SiO₂ on Si(001) under 1.5% biaxial tensile strain, Si atom (bonded to 3 Si at 2.36 to 2.49 Å; 2.1 Å from the defect's centre; 8.6 Å into the Si from the interface) at a Si vacancy (charge 0; 7.6 Å into the Si from the interface) in a stack by r2SCAN ΔSCF on HSE06 geometries (remark: atoms' shifts narrowly missed their lab check; one small model of the interface; the frozen core made Si's shifts 12% too large in test molecules) => core-level Si 2p binding-energy shift (relative to the mean line inside the Si without the defect) -0.04 eV
O vacancy in amorphous In–Sn–O with a cation ratio In:Sn of 1:1, mean over sites by HSE06 (relaxed in HSE06) (remark: a learned potential made the glass; not checked against measurements; the RPA puts such levels lower in energy; some of its traps are shallow in r2SCAN, and may ionise in a larger cell) => transition level below conduction band (+2/0) -0.36 eV, transition level below conduction band (+2/0, after any downhill hop at each charge) -0.47 eV, transition level below conduction band (+2/0, with both charges kept at one site) -0.11 eV
Ga₃AlP₄ (space group P4̄3m, no. 215), Ta_Ga defect, an ordered alloy by r2SCAN with HSE06 band edges (remark: spin-orbit coupling matters here, and is left out; less sure for a partly filled d or f shell) => transition level above valence band (+2/+1) 0.45 eV, transition level below conduction band (+2/+1) 1.84 eV, transition level above valence band (+1/0) 1.01 eV, transition level below conduction band (+1/0) 1.27 eV
gaseous GeMe2I2, name: diiododimethylgermane by G0W0@ωB97X-D3(BJ)//ωB97X-D3(BJ) (remark: not checked against measurements) => binding energy of occupied level 10 (counted from the highest, with levels of like energy grouped) 20.7 eV, binding energy of occupied level 11 (counted from the highest, with levels of like energy grouped) 21.4 eV, binding energy of occupied level 12 (counted from the highest, with levels of like energy grouped) 22.8 eV, binding energy of occupied level 13 (counted from the highest, with levels of like energy grouped) 23.4 eV
(101)-oriented alpha-cristobalite SiO₂ with 4.9 Q3 Si-OH surface sites per nm², band of the O-H stretch of OH bonded to In (one mode per cell) at the reacting site after the step In-O-H* + HfCl4 → In-O-HfCl3* + HCl (earlier: InMe3 binds at O-H and loses Me as CH4, then H2O replaces the grafted group's Me with OH, releasing CH4 (twice)), 1.6 nm² cell by DFT (PBEsol) (remark: not checked against measurements; another conformer than in r2SCAN+rVV10; the product may have lower forms) => infrared intensity (per cell, field normal to the surface) 15 km/mol
clean monoclinic ZrO₂(1̄11) surface, recoil ejection of O from the surface, kick 50° from the outward normal at a random open azimuth to the O atom, which has 2 O-Zr bonds to the surface and is outermost, 1.33 nm² cell at 0 K, one trajectory after a recoil of 16.78 eV by r2SCAN molecular dynamics => rise of the O (at 5.82 fs) 0.52 Å, rise of the O (at 12.09 fs) 1.04 Å, rise of the O (at 18.98 fs) 1.51 Å, rise of the O (at 28.28 fs) 2.01 Å, rise of the O (at 40.44 fs) 2.52 Å, rise of the O (at 54.45 fs) 3.02 Å
uncovered (111) face of CoSi₂ with a terminal silicon–cobalt–silicon trilayer, surface Si atom (bonded to 3 Co and 2 Si, and to Br and Ti of the adsorbate; 0.1 Å below the adsorbate-free surface's top heavy atom; one of 2 alike) beside intact adsorbed TiBr4, coverage 0.91 per nm² by r2SCAN ΔSCF on r2SCAN+rVV10 geometries (remark: its lab check passed, but had no case like this; partly dissociated, with a bond stretched by over 18%; at best metastable, as a reacted form is lower) => core-level Si 2p3/2 binding energy (from the Fermi level, calibrated to one measured line) 99.30 eV, core-level Si 2p3/2 binding-energy shift (relative to the substrate's own line) -0.09 eV, initial-state part of the Si 2p3/2 shift (relative to the substrate's own line) 0.05 eV, final-state (screening) part of the Si 2p3/2 shift (relative to the substrate's own line) -0.14 eV
hexagonal La2O3 (space group P-3m1), N on O's site next to a vacancy of La, charge -3, spin 1/2, on the O site with 6 La at a mean 2.73 Å, about C1 symmetry, nucleus: O with 4 La at 2.35 to 2.46 Å, 4.32 Å from the atom with the most spin by HSE06 hybrid DFT => isotropic ¹⁷O hyperfine coupling a -0.67 MHz, axial ¹⁷O hyperfine coupling b (A∥ = a + 2b) -0.50 MHz, quadrupole coupling eQVzz/h of ¹⁷O -0.54 MHz, field-gradient asymmetry η 0.11, net spin on the atom (in its Voronoi cell) 0.003 electrons, net p spin on the atom (in its PAW sphere) 0.002 electrons
β-Si₃N₄(0001) with surface densities of 6.0 nm⁻² for NH₂ and 6.0 nm⁻² for NH, band of the antisymmetric N-H stretch of NH2 bonded to Hf (2 modes per cell) at the reacting site after the step N-Hf(NH2)(NMe2)2* + NH3 → N-Hf(NH2)2(NMe2)* + HNMe2 (earlier: Hf(NMe2)4 binds at N-H and loses NMe2 as HNMe2, then NH3 replaces the grafted group's NMe2 with NH2, releasing HNMe2), 1.5 nm² cell by DFT (PBEsol) (remark: another conformer than in r2SCAN+rVV10; the product may have lower forms) => mean length of the stretching bonds 1.022 Å
Al2O3 on 4H-SiC(0001), O atom (bonded to 4 Al at 1.87 to 2.20 Å; 4.7 Å from the defect's centre; 4.0 Å into the amorphous Al2O3 from the interface at the C face (000-1) of 4H-SiC) at an O vacancy (charge +2; 1.8 Å into the amorphous Al2O3 from the interface at the C face (000-1) of 4H-SiC) in a stack by PBEsol ΔSCF on HSE06 geometries (remark: atoms' shifts narrowly missed their lab check; one small model of the interface; includes a wider rearrangement of the stack; atoms move off their sites) => core-level O 1s binding-energy shift (relative to the mean line inside the amorphous Al2O3 without the defect) 1.60 eV, initial-state part of the O 1s shift (relative to the mean line inside the amorphous Al2O3 without the defect) 2.05 eV, final-state (screening) part of the O 1s shift (relative to the mean line inside the amorphous Al2O3 without the defect) -0.45 eV
RuO₂ (space group P4₂/mnm, no. 136), helium trapped by the oxygen vacancy, He next to 3 Ru and 1 O, including the vacancy's formation, He taken from He gas, removed O referred to the pure element by r2SCAN+rVV10 on rescaled r2SCAN geometries (remark: not checked against measurements; run without spin, though r2SCAN would give the crystal moments) => solution energy (without zero-point energy) 4.85 eV
sapphire (Al₂O₃), Y_Al-Mg_Al, in its lowest form at each charge by DD-r2SCAN (remark: not checked against measurements) => relaxation volume (charge 0) 17.0 Å³
amorphous In-Ga-Zn-O (In:Ga:Zn = 3:1:1), O atom (bonded to 1 In and 2 Ga; 2.69 Å from the defect) at an O vacancy holding one H (charge +1; as H on metal; the missing O was bonded to 2 In, 1 Ga and 1 Zn; nearest metals Ga at 1.8 Å, Zn at 2.3 Å, In at 2.6 Å, In at 2.9 Å and In at 3.1 Å) by HSE06 on r2SCAN geometries (remark: such values missed their lab check; a learned potential made the glass) => quadrupole coupling C_Q of ¹⁷O 5.11 MHz
ZrB2 (space group P6/mmm), dissolved Fe, rich limits set by the pure elements or spontaneous vacancies, ignoring other compounds by RPBE on r2SCAN geometries (remark: not checked against measurements; may not be converged with the cell's size; this route is in doubt) => equilibrium activation energy of diffusion as an interstitial, from its most stable site (Zr-rich) 5.85 eV, equilibrium activation energy of diffusion as an interstitial, from its most stable site (B-rich) 7.50 eV
the reactant complex of the gas-phase ligand exchange TiH3I + BH3 → TiH4 + BH2I, singlet by PBE0-D3(BJ)//ωB97X-D3(BJ) (remark: not checked against measurements) => enthalpy at 298 K relative to the separated reactants -264.7 kJ/mol
isolated Ni adatom on Al(111) under 3% biaxial compressive strain by r2SCAN+rVV10 => distance to the nearest Al atom (at its lowest site) 2.21 Å, height above the clean surface's outermost atom (at its lowest site) 1.46 Å, magnitude of its Hirshfeld spin moment (at its lowest site) 0.00 μB, energy in the hcp hollow less that in the fcc hollow 0.008 eV
gaseous Sn(tBu), name: (tert-butyl)tin by G0W0@ωB97X-D3(BJ)//ωB97X-D3(BJ) (remark: not checked against measurements) => binding energy of occupied level 13 (counted from the highest, with levels of like energy grouped) 25.1 eV
CHCCHCC(ad) → CCCHCC(ad) + H(ad) on Al/Co-terminated CoAl(110) precovered with 4.4 × 10¹⁴ O atoms/cm², 0.91 nm² cell by harmonic transition-state theory on r2SCAN+rVV10//rev-vdW-DF2 (remark: the same calculation in rev-vdW-DF2 missed its lab check on clean surfaces' barriers; the layer rearranges into a lower form than its reference; the energy of spin polarization is rev-vdW-DF2's; counts from the reactant's rearranged layer; the slab's lower magnetic state isn't used) => log10 of the backward rate constant in s⁻¹ (300 °C, per site at unit coverages) 3.7
wurtzite ZnO (space group P6₃mc, no. 186), As_O defect, net spin 1 μB at charge +2 and 2 μB at charge +1, in a metastable form at charge +2 by DD-r2SCAN (remark: one charge is never the lowest (negative U); a lower electronic state was found) => mass-weighted displacement ΔQ between the charge states (+2/+1) 2.89 amu^½ Å, largest displacement of an atom between the charge states (+2/+1) 0.18 Å
magnesium-doped wurtzite ZnS (4.17% of cation sites), stress-free, one quasi-random Zn46Mg2S48 cell by DFT (PBEsol) (remark: not checked against measurements) => static permittivity perpendicular to c (at fixed strain) 8.58, static permittivity along c (at fixed strain) 9.12, optical permittivity perpendicular to c 5.90, optical permittivity along c 6.02
amorphous In-Ga-Zn-O (In:Ga:Zn = 5:1:3), O atom (bonded to 3 In and 1 Zn; to 2 In and 2 Zn without the defect; 2.19 Å from the defect) at an O vacancy (charge +2; the missing O was bonded to 2 In and 2 Zn; nearest metals In at 2.1 Å, Zn at 2.2 Å, In at 2.6 Å, Zn at 2.8 Å and In at 3.4 Å) by HSE06 on r2SCAN geometries (remark: such values missed their lab check; a learned potential made the glass) => quadrupole coupling C_Q of ¹⁷O 2.22 MHz
O-site Cl dopant in amorphous InGaZnO (In/Ga/Zn = 1/1/4), at an O site originally bonded to Ga at 1.84 Å, Zn at 1.99 Å, In at 2.18 Å, Zn at 2.25 Å by HSE06 hybrid DFT (remark: a learned potential made the glass; not checked against measurements; one site in one model) => Fermi level, counted upwards from the conduction band minimum, at which the ion takes two electrons and parts into a neutral O vacancy and a distant ion (charge +1) 0.16 eV
Co (space group P6₃/mmc, no. 194), (0001) cleavage with B occupying interstitial sites on the fracture plane, 4.78 B per nm² or 1 per 4 primitive cells of the plane, neutral cell, cut between atomic planes 1.98 Å apart by DFT (PBEsol) => rigid separation energy (at a rigid opening of 0.25 Å) 0.404 J/m², rigid separation energy (at a rigid opening of 0.45 Å) 1.064 J/m², rigid separation energy (at a rigid opening of 0.58 Å) 1.554 J/m², rigid separation energy (at a rigid opening of 0.65 Å) 1.820 J/m², rigid separation energy (at a rigid opening of 0.9 Å) 2.722 J/m², rigid separation energy (at a rigid opening of 1.4 Å) 4.060 J/m²
a shorted capacitor of polar (Pca21) Hf0.5Zr0.5O2 (001) between O-ended RuO2(100) electrodes, 8 cation planes thick, ordered alloy, rutile RuO2 strained to fit the film, abrupt single-domain model, polarization counted from cubic fluorite, with 1/2 O removed and 1/2 N added for each outermost cation at its top interface, polarized toward the top interface by PBEsol on r2SCAN+rVV10 geometries (remark: not checked against measurements; an electrode reconstructed; an energy is sensitive to spin; the film became distorted at an interface; the reference film became distorted at an interface; includes any change in the interface's reconstruction) => energy change from the stoichiometric interface (relative to O2 and N2 at 0 K, uncorrected) 2.94 eV per O replaced
amorphous In-Ga-Zn-O (In:Ga:Zn = 1:3:6), Zn atom (bonded to 4 O; 3.84 Å from the defect) at an O vacancy holding two H (charge +2; as one H on metal and a hydroxyl; the missing O was bonded to 3 In and 1 Zn; nearest metals In at 2.2 Å, In at 2.4 Å, Zn at 2.5 Å, In at 3.1 Å and In at 3.2 Å) by r2SCAN meta-GGA (remark: not checked against measurements; a learned potential made the glass; without the cell's charged background, about 0.2 eV higher per unit of positive charge; with the core hole its sign may differ) => initial-state Zn 1s binding-energy shift (relative to its element's mean in the defect-free film) 0.07 eV, initial-state Zn 1s binding-energy shift (relative to the same atom without the defect) -0.17 eV
amorphous In-Ga oxide (In:Ga = 2:1), O atom (bonded to 1 In and 2 Ga at 1.84 to 2.13 Å), defect-free, quenched sample 6 by HSE06 on r2SCAN geometries (remark: such values missed their lab check; a learned potential made the glass) => quadrupole coupling C_Q of ¹⁷O 6.11 MHz
Al₃Zr (space group I4/mmm, no. 139), freestanding 0.83 nm (101) film, D023 structure, 17 atomic layers, both faces Al-terminated and cut 0.49 Å above the next Al layer by PBEsol on rescaled r2SCAN geometries (remark: not checked against measurements) => excess energy over the bulk crystal (0 K, surplus atoms referred to Al metal) 0.505 eV/atom, excess energy per nominal surface area (0 K, surplus atoms referred to Al metal) 1.95 J/m²
hydrogen-covered germanium (110) surface, reaction GaCl3(g) + H* → GaCl2* + HCl(g) (exchange with a surface group; the two bonds swap partners) at a surface Ge atom, 1.36 nm² cell by transition-state theory on HSE06-D3(BJ)//r2SCAN+rVV10 (remark: not checked against measurements) => log10 of the rate of crossing the barrier in s⁻¹ (from the gas at 1 Torr, per free site, 300 °C) -2.9, log10 of the rate of crossing the barrier in s⁻¹ (from the gas at 1 Torr, per free site, 400 °C) -2.1, log10 of the rate of crossing the barrier in s⁻¹ (from the gas at 1 Torr, per free site, 500 °C) -1.5, log10 of the rate constant of crossing the barrier in s⁻¹ (from the adsorbed state, 300 °C) 1.6, log10 of the rate constant of crossing the barrier in s⁻¹ (from the adsorbed state, 400 °C) 3.4, log10 of the rate constant of crossing the barrier in s⁻¹ (from the adsorbed state, 500 °C) 4.6
Si0.5Ge0.5(100)-(2×1), with one H on each dimer atom, surface Si atom (bonded to H, Si and Ge, and to N of the adsorbate; level with the adsorbate-free surface's top heavy atom) beside reacted Al(NMe2)3 (inserted into a surface Ge-Si bond), coverage 0.82 per nm² by r2SCAN on r2SCAN+rVV10 geometries (remark: one random arrangement of the alloy; other products may be lower) => Bader charge of Si (ground state) 1.25 e, Bader charge of Si (with the core hole, counting its charge) 0.45 e
Mo(110), with half a layer of O in threefold hollows (2×1), reaction MoO2Cl2 → MoO2Cl* + Cl* (dissociative adsorption), 1.12 nm² cell by r2SCAN+rVV10 (remark: not checked against measurements; other bonds change too; the path was followed in a higher electronic state) => reaction energy (from the separated reactants to the product) -2.76 eV
amorphous In-Ga-Zn oxide (In:Ga:Zn = 5:1:6), O atom (bonded to 1 In, 1 Ga and 1 Zn; 3.16 Å from the defect) at interstitial H (charge +1; as a hydroxyl; nearest metals Zn at 2.4 Å, Ga at 2.6 Å, Zn at 2.6 Å, Zn at 2.7 Å and In at 2.8 Å) by r2SCAN meta-GGA (remark: such values missed their lab check; a learned potential made the glass) => quadrupole coupling C_Q of ¹⁷O 3.37 MHz, field-gradient asymmetry η 0.48
the reaction CC(O)CCHO* + O* → CC(O)CCO* + OH* on Ir(100) by harmonic transition-state theory on r2SCAN+rVV10//rev-vdW-DF2 (remark: the same calculation in rev-vdW-DF2 missed its lab check on barriers; a much lower path may exist) => log10 of the forward rate constant in s⁻¹ (200 °C, per site at unit coverages) -2.6, log10 of the forward rate constant in s⁻¹ (300 °C, per site at unit coverages) 0.3, log10 of the forward rate constant in s⁻¹ (400 °C, per site at unit coverages) 2.3, log10 of the backward rate constant in s⁻¹ (300 °C, per site at unit coverages) 0.9